First-principles data

transition-state theory on optB88-vdW//r2SCAN+rVV10 run on amorphous HfO2 with 6.7 OH/nm², reaction O-H* + Hf(MeCp)2Me(OMe) → O-Hf(MeCp)2Me* + MeOH (Hf(MeCp)2Me(OMe) = methoxo(methyl)bis(methylcyclopentadienyl)hafnium) at a full inhibitor layer of bis(dimethylamino)dimethylsilane (bound by SiMe2(NMe2)2 + H* → SiC4H12N* + C2H7N; 1.7 per nm²), less one molecule per cell,, cell footprint 1.19 nm², gas pressure set to 10 Pa (remark: not checked against measurements; a spectator ligand has slipped on or left its metal; one patch of a glass that a learned potential made; with estimated vibrations) finished: log10 of the back-reaction rate constant in s⁻¹ at 250 °C = 9.9
transition-state theory on HSE06-D3(BJ)//r2SCAN+rVV10 run on amorphous SiO2 with 4.1 OH/nm², reaction O-H* + HfCp(NMe2)3 → O-Hf(C5H5)(NMe2)2* + HNMe2 (HfCp(NMe2)3 = (cyclopentadienyl)tris(dimethylamido)hafnium) at a full inhibitor layer of butyl(dimethylamino)dimethylsilane (bound by SiMe2(nBu)(NMe2) + H* → SiC6H15* + C2H7N; 2.1 per nm²), cell footprint 1.45 nm², gas pressure set to 10 Pa (remark: not checked against measurements; a spectator ligand has slipped on or left its metal; an unconfirmed saddle; one patch of a glass that a learned potential made; the slab has a lower form; with estimated vibrations) finished: log10 of the back-reaction rate constant in s⁻¹ at 250 °C = 12.8